Calculated properties

With HSE, we obtain for a Si(Hf)-O(i) pair in orthorhombic HfO2 (space group Pca21) (charge -1, spin 1/2, about C1 symmetry, nucleus: Hf with 7 O at 2.03 to 2.21 Å, 3.42 Å from the atom with the most spin) (remark: this charge is never the stable one; the electron may be partly the host's own; the isotropic part lacks core polarization) an isotropic hyperfine coupling constant of ¹⁷⁷Hf of -9.01 MHz and a dipolar ¹⁷⁷Hf hyperfine coupling constant T (A∥ = a_iso + 2T) of 1.30 MHz.